DFT results

rev-vdW-DF2 run on monoclinic CoI2 (cobalt diiodide) [C2/m] (remark: open d shells are described poorly without a U) finished: closest Co-I contact = 2.653 Å